Simulation summary

Compound & Symmetry & System & Theory & Remark & Result \\
\hline
amorphous Ga-Zn oxide (Ga:Zn = 2:1) & - & O atom (bonded to 2 Ga; to 3 Ga without the defect; 3.10 Å from the defect) at interstitial H (charge -1; as H on metal; nearest metals Ga at 1.6 Å, Zn at 2.1 Å, Ga at 2.3 Å, Ga at 2.9 Å and Ga at 3.1 Å) & HSE06 on r2SCAN geometries & such values missed their lab check; a learned potential made the glass; usually not the lowest form at this charge; includes a lasting rearrangement of the glass & oxygen-17 quadrupolar coupling C_Q 5.42 MHz \\
monoclinic HfO2 & - & S substitutional on O adjacent to a Sc substitutional on Hf, charge +3, at a 3-fold site of O, C1 symmetry, atom: the defect's S, with 2 O, 1 Sc and 4 Hf as neighbours & PBEsol at r2SCAN's lattice & - & highest local vibrational mode (LVM) frequency with only this atom allowed to move 469 cm-1 \\
non-crystalline In-Zn oxide of metal composition In:Zn = 1:1 & - & Zn atom (bonded to 4 O; 3.65 Å from the defect) at an O vacancy (charge 0; the missing O was bonded to 4 In; nearest metals In at 1.4 Å, In at 2.0 Å, In at 2.4 Å, In at 2.5 Å and Zn at 3.3 Å) & r²SCAN & not checked against measurements; a learned potential made the glass; with the core hole its sign may differ & Zn 1s XPS binding energy shift (initial-state approximation) referenced to the mean of all Zn sites in the defect-free film 0.42 eV; Zn 1s binding energy shift without final-state effects, relative to the same atom in the absence of the defect 0.08 eV \\
unmodified tantalum (110) & - & ordered monolayer of the phosphonic acid C11H25O4P (R-PO(OH)2 → RPO3H* + ½ H2, R = 11-hydroxyundecyl), areal density 4.35 nm⁻², 1-molecule supercell & optB88-vdW on rev-vdW-DF2 geometries & not checked against measurements & energy change per molecule on reaction of the gas with the uncoated surface (negative if energy is released) -4.52 eV \\
the gas-phase ligand exchange GaF3 + Al(N(CH3)2)3 → Ga(N(CH3)2)F2 + Al(N(CH3)2)2F & - & - & ωB97X-D3(BJ) & - & r(Ga–F) of the reacting bond in the first reactant 1.73 angstrom; BO_Mayer(Ga–F) of the reacting bond in reactant 1 1.06; atomic charge of Ga in the first reactant from Hirshfeld population analysis 0.83 e; Al–N interatomic distance for the bond undergoing reaction in the second reactant 1.78 angstrom; Mayer bond order in reactant 2 of the Al–N bond involved in the reaction 1.11; aluminum partial charge in reactant 2 (Hirshfeld scheme) 0.58 e \\
initially clean TiO2-ended tetragonal SrTiO3(001) slab in which 2.5 O nm⁻² have each been replaced by 2 Cl & - & reaction O(surface) + Cl2(g) → 2 Cl(surface) + 1/2 O2(g), A = 1.21 nm² per surface cell & HSE06//r2SCAN+rVV10 & not checked against measurements & mean ΔE_rxn from zero up to this coverage -1.04 eV \\
metathesis reaction RhCl(CO)2 + GeH4 → RhH(CO)2 + GeH3Cl in the gas phase & - & - & ωB97X-D3(BJ) & - & TS entropy at 298 K and 1 bar relative to separated reactants (singlet pathway, step 2 of 2) -146.4 J/(mol K); vibrational zero-point term in H(TS) − H(separated reactants) for elementary step 2 of 2 along the singlet route 3.2 kJ mol⁻¹ \\
isolated slab with 8 metal-atom layers built from bulk ferroelectric Pca21 Hf0.5Zr0.5O2 in the (101) orientation & - & polar c axis, layer-by-layer Hf/Zr ordering, 1 adsorbed NH3 per face per 37 Å² surface unit cell & PBEsol on r2SCAN+rVV10 geometries & not checked against measurements; includes the effect of the field from its faces' net charge; it may have no barrier to the lower form; only metastable & surface excess energy per unit area relative to the parent crystal and gaseous NH3 at 0 K, averaged over both sides 1.161 J/m2; E_rel w.r.t. monoclinic P21/c bulk and NH3(g) at 0 K 388.6 meV per cation \\
CCH2CC(O)O adsorbed on Ir(100) & - & - & optB88-vdW//rev-vdW-DF2 & the same calculation in rev-vdW-DF2 missed its lab check & E_f [CH4(g)/H2O(g)/H2(g) reference] 4.02 eV \\
monoclinic ZrO2 & P21/c & C on O's site next to Ti on Zr's site, charge +1, spin 1/2, on the O site with 3 Zr at a mean 2.09 Å, about C1 symmetry, nucleus: Zr with 7 O at 2.03 to 2.38 Å, 3.16 Å from the atom with the most spin & DD-PBE0 on HSE06 geometries & hardly checked against measurements for such a metal; this charge is never the stable one; the isotropic part is numerically unsure by about 3 MHz; the isotropic part lacks core polarization & isotropic component of the ⁹¹Zr hyperfine tensor -9.79 MHz \\
adsorbed W atom on the Si-terminated tetragonal WSi2(112) surface precovered with 14.5 Si atoms/nm² & - & lateral cell area: 1.24 nm² & RPBE//rev-vdW-DF2 & the same calculation in rev-vdW-DF2 missed its lab check on clean surfaces; an adsorbed state may be short-lived; the search may have missed a lower arrangement of the layer & formation energy referenced to solid W 0.56 eV; coverage-induced change in adsorption energy from the clean surface (positive if weaker) -0.75 eV \\
non-crystalline In-Zn oxide of metal composition In:Zn = 1:3 & - & Zn atom (with a share of the trapped electrons; neighbours O at 1.92 and 1.94 Å; nearest metal Zn at 2.39 Å; 1.74 Å from the defect) at an O vacancy with one H 3.9 Å away (charge -1; as H on metal; the missing O was bonded to 1 In and 3 Zn; the metals nearest to the vacant site are Zn at 1.5 Å, Zn at 1.7 Å, Zn at 1.8 Å, Zn at 2.6 Å and Zn at 2.9 Å) & r²SCAN & not checked against measurements; a learned potential made the glass; metals trap two of the electrons, and in HSE06 such forms are almost never as stable as charge +1; without the cell's charged background, about 0.2 eV higher per unit of positive charge; with the core hole its sign may differ & Zn 1s XPS binding energy shift (initial-state approximation) referenced to the mean of all Zn sites in the defect-free film 1.28 eV; Zn 1s binding energy shift without final-state effects, relative to the same atom in the absence of the defect 1.35 eV \\
Al(EtCp)I2 adsorbed on Al-terminated Ni2Al3(10-11) & - & - & detailed balance with unit sticking on RPBE//rev-vdW-DF2 & the same calculation in rev-vdW-DF2 missed its lab check on binding energies; an adsorbate's ring lies on the surface, and has nearly left its metal; some starts fell apart, so it may be short-lived & desorption rate constant at 200 °C, log10(k/s⁻¹) 5.3; desorption rate constant at 300 °C, log10(k/s⁻¹) 7.6; desorption rate constant at 400 °C, log10(k/s⁻¹) 9.1 \\
oxygen-vacancy–chlorine complex near the interface of an amorphous HfO2 film on amorphous SiO2 & - & distance from interface 1 into the amorphous HfO2: 5.5 Å & HISS & one site in one model; includes a wider rearrangement of the stack; its depth differs with its charge; not checked against measurements & binding energy of Cl relative to a free Cl atom (positive if bound), Fermi level at the CBM of amorphous HfO2 4.10 eV \\
In-Ga-Zn oxide (amorphous, 2:3:1 metal atomic ratio) & - & O atom (neighbours Ga at 1.84 Å (which has 4 O), Ga at 1.91 Å (5 O), In at 2.22 Å (5 O); 2.49 Å from the defect) at an O vacancy (charge 0; the missing O was bonded to 1 In and 2 Ga; nearest metals Ga at 1.5 Å, In at 1.9 Å, Ga at 2.4 Å, Ga at 3.3 Å and Ga at 3.7 Å) & r2SCAN with a full core hole & such values missed their lab check; a learned potential made the glass & change in oxygen K-edge X-ray absorption onset energy from that of the same atom without the defect -0.27 eV; O K-edge XAS centroid shift vs. the same atom in the defect-free structure -0.18 eV \\
non-crystalline In-Ga oxide of metal composition In:Ga = 2:1 & - & hydroxyl's O at interstitial H (charge +1) & LAK with a full core hole on r2SCAN geometries & such values missed their lab check; a learned potential made the glass; some sites include a lasting rearrangement of the glass & spread (1 s.d.) of the shift in the centre of gravity of the O K-edge absorption among 33 sites 0.27 eV; O K-edge XAS centroid shift versus the same atom in the defect-free cell, averaged over 7 sites with 2 In neighbours 0.74 eV; ⟨ΔE_centroid⟩ (O K-edge XAS, same atom with defect minus without, mean over the 4 sites bonded to 2 In and 1 Ga) 0.77 eV; O K-edge XAS centroid shift versus the same atom in the defect-free cell, averaged over 11 sites with 3 In neighbours 0.98 eV; ⟨ΔE_centroid⟩ (O K-edge XAS, same atom with defect minus without, mean over the 3 sites bonded to 1 In and 1 Ga) 0.97 eV; ⟨ΔE_centroid⟩ (O K-edge XAS, same atom with defect minus without, mean over the 7 sites bonded to 1 In and 2 Ga) 1.03 eV \\
INT2 for Al–O bond cleavage in AlCl2(H2O)-OAl(OH)2(H2O) (Al2O3 cluster model) by aqueous HF2⁻ & - & 3 further explicit waters, etchant at 1 mol/L, a path on which the metal first binds the new group; at this point: with the bond whole and a new group other than water on the metal & ωB97M-V/SMD//B3LYP-D4 & - & Al–O(leaving group) Wiberg bond index 0.35; intrinsic atomic orbital (IAO) charge on the Al center 1.24 e; IAO partial charge of the leaving oxygen atom -0.89 e \\
the gas-phase protolysis InCl3 + HN(CH3)2 → In(N(CH3)2)Cl2 + HCl & - & - & collision-limit rate theory on CCSD(T)//ωB97X-D3(BJ) & the same calculation in ωB97M-V missed its lab check on rates; no saddle was found, and the real rate may be far lower; the pair may be trapped as a complex & upper bound on log10(k_∞/cm³ molecule⁻¹ s⁻¹) at 100 °C -20.9; upper bound on log10(k_∞/cm³ molecule⁻¹ s⁻¹) at 200 °C -18.7; upper bound on log10(k_∞/cm³ molecule⁻¹ s⁻¹) at 300 °C -17.2; upper bound on log10(k_∞/cm³ molecule⁻¹ s⁻¹) at 400 °C -16.1 \\
gaseous ReO2(NMe2) & - & name: (dimethylamido)dioxorhenium & G0W0@ωB97X-D3(BJ)//ωB97X-D3(BJ) & not checked against measurements & ionisation energy of occupied level 7, counted from the highest, degenerate levels grouped 13.8 eV; ionisation energy of occupied level 8, counted from the highest, degenerate levels grouped 13.8 eV; ionisation energy of occupied level 9, counted from the highest, degenerate levels grouped 14.6 eV; ionisation energy of occupied level 10, counted from the highest, degenerate levels grouped 14.8 eV; ionisation energy of occupied level 11, counted from the highest, degenerate levels grouped 15.3 eV; ionisation energy of occupied level 12, counted from the highest, degenerate levels grouped 16.8 eV \\
In-Ga-Zn oxide (amorphous, 3:1:1 metal atomic ratio) & - & In atom (bonded to 6 O; 3.65 Å from the defect) at an O vacancy holding one H (charge -1; as H on metal; the missing O was bonded to 2 In and 2 Zn; nearest metals Zn at 1.7 Å, Zn at 1.9 Å, In at 2.4 Å, Zn at 2.5 Å and Ga at 3.2 Å) & r²SCAN & such values missed their lab check, which had only other elements; a learned potential made the glass; it may ionize in a larger cell; metals trap two of the electrons, and in HSE06 such forms are almost never as stable as charge +1; includes a lasting rearrangement of the glass & quadrupole coupling constant C_Q of ¹¹⁵In -170 MHz; EFG asymmetry parameter η 0.80 \\
one Zr atom on substrate-free monolayer 1H-MoTe2 with an isolated O_Te point defect in the top Te sublayer & - & deposited from above, final relaxed position, 63 atoms in the periodic sheet & r2SCAN+rVV10 & the spin state depends on the k-mesh & E_HOMO − E_vac (atom side) -4.28 eV; LUMO energy relative to the vacuum level on the atom's side -3.88 eV \\
sinoite (Si2N2O) & - & Al substitutional on Si adjacent to a B substitutional on Si, charge -1, spin 1/2, about C1 symmetry, nucleus: Al with 1 O at 1.71 Å and 3 N at 1.80 to 1.90 Å, part of the defect, 1.9 Å from the atom with the most spin & DD-PBE0 on HSE06 geometries & the sign means little, as η is near 1 & ²⁷Al C_Q 5.71 MHz \\
bare hexagonal La2O3(0001) & - & ordered monolayer of the carboxylic acid C19H38O2 (R-COOH → RCOO* + H*, R = octadecyl, H* on a surface anion), 4.99 molecules per nm², 2 per cell & rev-vdW-DF2 & includes a rearrangement of the surface & number of gauche defects in the tails 0 per cell; mean number of adsorbate–substrate bonds 4 per molecule; mean d(O_mol–La_surf) 2.74 angstrom \\
the reaction Ru(CH2CHCHCH2)(PhEt)* → Ru(PhEt)* + CH2CHCHCH2* on Ru(0001) precovered with 7.5 CO per nm² & - & 1.59 nm² cell, PhEt: ethylbenzene & r2SCAN+rVV10//rev-vdW-DF2 & the same calculation in rev-vdW-DF2 missed its lab check on clean surfaces' barriers; an adsorbate's ring lies on the surface, and has nearly left its metal; an adsorbed state may be short-lived; a lower path may have been missed; only an estimate, as no saddle converged & E_a from the adsorbed reactant 2.33 eV \\